TiN in Fm$\bar{3}$m, #225, interstitial H diffusion, H in 1-fold N coordination at the rate-determining saddle point for three-dimensional diffusion; r2SCAN; nearest H–N separation: 1.36 Å; shortest distance from H to any N site of the undistorted host lattice: 1.24 Å; site-to-site distance d for the H jump: 0.84 Å
VN in P$\bar{6}$m2, #187, H at a vacancy trap on the V sublattice, hydrogen with 1 N in its first coordination shell; r2SCAN; nearest H–N separation: 1.05 Å; H distance to the closest unrelaxed N site (occupied sites only): 1.02 Å; distance from H to the nearest V vacancy: 1.1 Å